Computed values

Q: What does HSE06 give for ordered In0.5Al0.5P0.5As0.5 [No. 8]?
A: The calculated lowest direct bandgap is 1.860 eV.

Task: estimate the PET-MAD-S 1.6 (machine-learned potential) result for Na2PtSe2 [No. 36] (+1.2% uniaxial deformation along [010]).
Answer: softest optical mode frequency at q = 0 (negative if unstable) 20.61 cm^-1

Task: estimate the r²SCAN result for Ti4AuSnC2 [No. 187].
Answer: 300 K lattice-scattering resistivity in the basal plane 38.58 μΩ·cm, ρph(300 K) along c 108.3 μΩ·cm and electron mean free path λ (300 K) 4.699 nm

Task: estimate the HSE06 result for CsZnInBr4Cl2 [No. 5].
Answer: enthalpy of formation -1.3 eV atom⁻¹

Q: What does r²SCAN give for Cu2O3 [Fdd2]?
A: The atomic volume is 10 Å^3/atom.

In experiments on BaO (Fm-3m), the smallest direct gap is 3.98 eV (NaCl type, single crystal, 2 K, direct gap at X point).
Q: What does evGW0@PBEsol give for rock-salt BaO [Fm-3m]?
A: The calculated lowest direct bandgap is 3.544 eV.

Task: estimate the PBEsol result for NiRu3 [No. 12] (remark: without LO-TO splitting).
Answer: highest optical phonon frequency at Γ 234 cm^-1

Experiment gives unstrained AgF (rocksalt, Fm-3m) a band gap of 2.8 eV (indirect).
Task: estimate the HSE06 result for AgF (argentous fluoride) [No. 194] (under biaxial strain of +1.2% in the (0001) plane) (remark: doubtful: it relaxed to a cell whose proportions differ from the given one's by over 8%).
Answer: calculated electronic band gap 1.6 eV

Q: What does MACE-MPA-0+D3(BJ) (machine-learned potential) give for SiGe3O8 [P1]?
A: The enthalpy of formation is -2.1 eV atom⁻¹.

Q: What does HSE06 give for ScIrRhGa [No. 216]?
A: The density of states within about 0.2 eV of the Fermi energy is 0.090 states/eV per atom, the Hill shear modulus is 101.2 GPa, the E_Hill is 259.3 GPa, the single-crystal elastic constant C11 is 312.6 GPa, the single-crystal elastic constant C12 is 140.8 GPa and the single-crystal elastic constant C44 is 112.8 GPa.

Q: What does PBEsol give for KCO3 (potassium peroxodicarbonate) [No. 167]?
A: The Hill shear modulus is 5.54 GPa, the E_Hill is 15.00 GPa, the single-crystal elastic constant C11 is 30.63 GPa, the single-crystal elastic constant C12 is 13.44 GPa, the single-crystal elastic constant C13 is 14.22 GPa and the single-crystal elastic constant C33 is 16.74 GPa.

Task: estimate the PBEsol+SOC result for Pd2B [No. 58] (+2% uniaxial deformation along [001]).
Answer: calculated electronic band gap 0.0 eV